{"compound": "adsorbate-free Ir(111)", "system": "surface Ir atom (bonded to 9 Ir, and to Cl of the adsorbate; level with the adsorbate-free surface's top heavy atom; one of 4 alike) beside reacted InCl3 (split into Cl2In (on Ir) and Cl (on Ir)), surface coverage 0.98 nm⁻²", "method": "r²SCAN ΔSCF on r²SCAN+rVV10 geometries", "remark": "its lab check passed, but had no case like this; other products may be lower", "Fermi-referenced Ir 4f7/2 XPS binding energy calibrated to a single measured peak [eV]": 60.48, "Ir 4f7/2 BE shift from the substrate signal [eV]": -0.33, "Ir 4f7/2 CLS in the initial-state approximation, relative to the substrate peak [eV]": -0.34, "ΔBE_final(Ir 4f7/2) vs. substrate peak [eV]": 0.01}